First-principles data

LAK on r²SCAN geometries gives an O atom (bonded to 1 In, 1 Ga and 1 Zn; 3.14 Å from the defect) at an O vacancy (charge 0; the missing O was bonded to 1 In, 1 Ga and 1 Zn; nearest metals Zn at 1.6 Å, Ga at 1.9 Å, In at 1.9 Å, Ga at 2.6 Å and Ga at 3.0 Å) in a-InGaZnO4 (remark: such values missed their lab check; a learned potential made the glass) a ¹⁷O quadrupole coupling constant (C_Q) of 5.16 MHz.